At the RPBE level, a single Ir atom adsorbed at a close-packed step of Cu(100) (remark: the same calculation in r2SCAN+rVV10 missed its lab check on barriers; the adatom is metastable, as it's lower once it enters or rearranges the surface) shows a terrace migration energy for hopping, upper terrace of 1.106 eV, a hopping activation energy along the base of the step of 0.542 eV, an E<sub>a</sub> for step descent by hopping (initial state at the upper step edge) of 1.667 eV, an Ehrlich-Schwoebel (ES) barrier, hopping mechanism, as descent saddle minus terrace saddle of 0.551 eV, a push-out barrier for step descent, from the upper edge of 0.435 eV and a step-edge (Ehrlich–Schwoebel) barrier for interlayer exchange, descent saddle minus terrace saddle of -0.681 eV.
At the DFT-PBEsol level, a single Ir adatom at an A-type step on Ir(111) with Ta in every other edge site (remark: the same calculation in r2SCAN+rVV10 missed its lab check on barriers; the added element's arrangement is assumed) shows a terrace migration energy for hopping, upper terrace of 0.512 eV, a hopping activation energy along the base of the step of 1.370 eV, an E<sub>a</sub> for step descent by hopping (initial state at the upper step edge) of 0.642 eV, an Ehrlich-Schwoebel (ES) barrier, hopping mechanism, as descent saddle minus terrace saddle of -0.764 eV, a push-out barrier for step descent, from the upper edge of 0.548 eV and a step-edge (Ehrlich–Schwoebel) barrier for interlayer exchange, descent saddle minus terrace saddle of -0.858 eV.